{"compound": "a 2-atom Pt cluster on Si(111), with one CH3 on each top Si atom", "system": "lowest form found, unreacted with the surface", "method": "rev-vdW-DF2", "remark": "the same calculation in r2SCAN+rVV10 missed its lab check; rests on an intact structure that is metastable against reacting with the surface; the program warned about an electronic state", "binding energy per atom against free atoms (positive if bound) [eV]": 2.38}